Fe₅Al₃B₂(110) surface (P4/mbm)
functional: r2SCAN
N₂ adsorption energy ΔE_ads in the molecular state from r2SCAN: -0.79 eV

BaPdSi(110) surface (P2₁3)
functional: r2SCAN
N₂ adsorption energy ΔE_ads in the molecular state from r2SCAN: -0.36 eV